We ran LAK on r2SCAN geometries on an O atom (neighbours Ga at 1.85 Å (which has 4 O), Zn at 1.91 Å (3 O), Zn at 1.99 Å (4 O); 3.46 Å from the defect) at an O vacancy holding one H (charge 0; as H on metal; the missing O was bonded to 4 Zn; nearest metals Zn at 1.9 Å, Zn at 1.9 Å, Zn at 2.2 Å, Zn at 2.7 Å and Zn at 2.9 Å) in gallium zinc oxide (amorphous, 1 Ga per 5 Zn) (remark: a learned potential made the glass; it may ionize in a larger cell; this form is never the stable one in HSE06) and found that its s-projected atomic spin population (PAW sphere) is 0.009 electrons and its atomic p spin population (PAW sphere) is 0.074 electrons.

When N vacancy close to the Si(111)/Si3N4 interface (z = 1.2 Å into a-Si3N4 (z = 0 at interface 1), bonding neighbors: 3 Si) is calculated with HSE06 (remark: one site in one model; one charge is only metastable; the defect moves or rebonds away from this site; this method missed its lab check; includes rebonding), the ΔQ (+1/0) is 9.4 amu^½ Å.

When a perovskite cell of 8 SrTiO3 units with 4 of its strontium atoms replaced by barium (one quasi-random cell, (111) film at -2% biaxial strain, space group C2/c, pseudocubic axes a ≤ b ≤ c, single domain at 0 K and fixed strain) is calculated with LDA (remark: the same calculation in r2SCAN+rVV10 missed its lab check; a very soft mode makes the permittivity uncertain normal to the film; functionals disagree over twofold along one direction; functionals disagree on whether it's polar; for one orientation of the dopants; its symmetry isn't settled; omits the quantum motion that keeps real SrTiO3 non-polar), the lowest principal static dielectric constant is 330, the second-largest eigenvalue of the total (electronic + ionic) dielectric tensor is 406 and the lower bound on the highest principal static permittivity is 2300.

We ran a mean-field microkinetic model on r2SCAN+rVV10//rev-vdW-DF2 (worse than guessing on published processes) on thermal atomic layer deposition of NiSi on the Ni/Si-terminated NiSi(010) surface (axes b < a < c) using Ni(PF3)4 followed by SiH3CH3 (doses: 10 Pa for 2 s then 100 Pa for 10 s, with 5 s purges) (remark: this model missed its lab check; saturation is unsure, as dense layers rebuild the surface; no growth of NiSi, with solid SiC favoured; that may be false, as this functional puts deposition too far uphill) and found that its net Ni growth per cycle at 100 °C is 0.00 atoms/nm² and its net Si growth per cycle at 100 °C is 0.00 atoms/nm².

When Si–N bond cleavage by H3PO4 together with H3O⁺ in the silicon nitride cluster model Si(OH)3-NHSi(OH)3 in aqueous solution (3 additional explicit water molecules, 1 M preassociated etchant, associative pathway) is calculated with ωB97M-V/SMD//B3LYP-D4 (remark: this method missed its lab check), the reactant-complex free energy at 25 °C, referenced to the free reactants is 15.5 kJ mol⁻¹, the ΔG_TS1 relative to the sum of the isolated reactants (Si–O bond making, T = 25 °C) is 52.0 kJ mol⁻¹, the free energy of the adduct intermediate relative to the isolated reactants at 25 °C is 3.3 kJ mol⁻¹, the Gibbs free energy of TS2 (Si–N bond cleavage) relative to the separated reactants at 25 °C is 18.5 kJ mol⁻¹ and the ΔG(separated reactants → product complex) at 25 °C is -51.9 kJ mol⁻¹.

When Pt interstitial impurity inside a free-standing trigonal-prismatic (2H) MoTe2 monolayer is calculated with dielectric-dependent range-separated hybrid r2SCAN (remark: such values missed their lab check), the E(0/-1) - E_VBM is 1.37 eV, the E_CBM - E(0/-1) is 0.53 eV and the charge-state transition energy E(0/-1) on the absolute vacuum scale is -4.03 eV.

When Be diffusion by exchange with a vacancy in RuSi (ruthenium monosilicide) (Pm-3m) (Ru-site substitutional–vacancy pair, vacancy also on the Ru site) is calculated with r2SCAN (remark: not checked against measurements), the vacancy–solute binding energy, positive for attraction is 0.11 eV.

We ran r2SCAN+rVV10//rev-vdW-DF2 on the elementary step *SiFCH3 → *SiCH3 + *F on tetragonal-phase MoSi2(110) with mixed Mo/Si termination (remark: not checked against measurements) and found that its ΔE of reaction with adsorbates at infinite separation is 0.01 eV.